DFT results

r2SCAN and r2SCAN+rVV10 gives LaKSiS₄ (P2₁) a high-frequency dielectric constant of 4.39, an ionic permittivity of 6.96, an optical refractive index of 2.10, a refractive index anisotropy (Δn) of 0.250, a R (below Eg) of 0.125 and an electronic polarisability of 22.5 Å³ per formula unit.

r2SCAN and r2SCAN+rVV10 gives Ba₃Te₂Se (P3̄m1) a high-frequency dielectric constant of 5.23, an ionic permittivity of 6.28, an optical refractive index of 2.29, a refractive index anisotropy (Δn) of 0.004, a R (below Eg) of 0.153 and an electronic polarisability of 34.1 Å³ per formula unit.

DFT-r2SCAN predicts that HfInCuSeS₂ (Cmcm) has a high-frequency dielectric constant of 10.4, an ionic permittivity of 51.1, an optical refractive index of 3.22, a refractive index anisotropy (Δn) of 0.266, a R (below Eg) of 0.277 and an electronic polarisability of 24.0 Å³ per formula unit.

r2SCAN+U and HSE06 predicts that La2FeCrO6 (P21/c) has a high-frequency dielectric constant of 5.13, an ionic permittivity of 21.7, an optical refractive index of 2.26, a refractive index anisotropy (Δn) of 0.026, a R (below Eg) of 0.150 and an electronic polarisability of 16.6 Å³ per formula unit.